{"formula": "diffusion of the interstitial C in bulk fluorite CoSi2", "xc": "r2SCAN", "remark": "not checked against measurements; the defect's lowest form includes an antisite, and might come apart; some host atoms leave their sites in the lowest form", "migration barrier E_m [eV]": 1.52}
{"formula": "β-Si3N4(0001) with 6.0 OH and 6.0 NH per nm²", "case": "C atom (in C11H24HfN3; bonded to 3 H and N; one of 6 alike) of reacted HfCp(NMe2)3 (turned into C11H24HfN3 (with H from the slab, on O)), coverage 0.67 per nm²", "xc": "r²SCAN+rVV10", "remark": "the surface is metastable, as it has a lower form; other products may be lower", "min. C-H bond distance [Å]": 1.09, "longest C-H bond distance [Å]": 1.10, "d(C–N) [Å]": 1.45, "z − z(top heavy atom of the adsorbate-free surface) [Å]": 2.5}
{"formula": "Zr(CH3C(CH2)CH3)Cp2Cl adsorbed on Al-terminated D023-ZrAl3(110)", "xc": "rev-vdW-DF2", "Bader charge on the adsorbate (net) [e]": -0.84, "work function shift on adsorption at 1 adsorbate per 2.45 nm² [eV]": -0.56, "highest adsorbate normal-mode frequency (harmonic approximation) [cm-1]": 3183}
{"formula": "amorphous Ga-Zn oxide (Ga:Zn = 1:5)", "case": "O atom (of a hydroxyl; neighbours Zn at 1.98 Å (which has 4 O), Ga at 2.04 Å (5 O); H at 0.970 Å; 0.97 Å from the defect) at interstitial H (charge -1; as a hydroxyl; nearest metals Zn at 2.4 Å, Zn at 2.4 Å, Zn at 2.5 Å, Ga at 2.6 Å and Zn at 2.8 Å)", "xc": "r²SCAN ΔSCF", "remark": "a learned potential made the glass; metals trap two of the electrons, and in HSE06 such forms are almost never as stable as charge +1; without the cell's charged background, about 0.2 eV higher per unit of positive charge", "O 1s XPS binding energy shift vs. the mean over O atoms in the defect-free film [eV]": 1.01}
{"formula": "Ni(Me-amd)2 adsorbed on Ni/Si-terminated NiSi(111) precovered with 5.2 Cl per nm²", "case": "1.54 nm² cell, Me-amd: N,N'-dimethylacetamidinate", "xc": "r²SCAN+rVV10//rev-vdW-DF2", "remark": "the same calculation in rev-vdW-DF2 missed its lab check on clean surfaces; the layer rearranges into a higher form than its reference, and a lower one may exist; the search may have missed a lower arrangement of the layer", "E_ad (negative = bound) [eV]": -4.27, "change in E_ads with respect to the pristine surface (positive = less strongly bound) [eV]": 1.07}
{"formula": "Al(CH2CHCH2)* dissociation to Al* + CH2CHCH2* on the Al-terminated (100) surface of NiAl", "xc": "harmonic transition-state theory on RPBE//rev-vdW-DF2", "remark": "the saddle has no imaginary mode on a rigid slab; the barrier may be too low, as DFT didn't follow the whole path", "log10 of the forward rate constant in s⁻¹ at 200 °C": 13.0, "log10 of the forward rate constant in s⁻¹ at 300 °C": 13.1, "log10 of the forward rate constant in s⁻¹ at 400 °C": 13.1, "log10 of the reverse rate constant in s⁻¹ at 300 °C, per site at unit coverages": 4.8}
{"formula": "HCOOH(a) → HCO(a) + OH(a) on Rh(211) precovered with 2.8 × 10¹⁴ CH2CHCH2/cm²", "case": "1.07 nm² cell", "xc": "r²SCAN+rVV10//rev-vdW-DF2", "remark": "the same calculation in rev-vdW-DF2 missed its lab check on clean surfaces' barriers; an adsorbed state may be short-lived; the layer rearranges into a higher form than its reference, and a lower one may exist; the slab's lower magnetic state isn't used", "transition-state energy relative to the separately adsorbed products [eV]": 1.07}
{"formula": "monoclinic hafnium oxide", "sg": "P21/c", "case": "(Si_Hf + Ta_Hf) complex, charge 0, spin 1/2, about C1 symmetry, nucleus: O with 3 Hf at 2.06 to 2.14 Å, 2.72 Å from the atom with the most spin", "xc": "DD-PBE0 on HSE06 geometries", "isotropic ¹⁷O hyperfine constant A_iso [MHz]": -32.9, "anisotropic part b of the ¹⁷O hyperfine interaction (A∥ = a_iso + 2b) [MHz]": -3.32, "quadrupolar coupling constant χ of oxygen-17 [MHz]": -0.89, "net unpaired spin inside the atomic Voronoi polyhedron [electrons]": 0.039}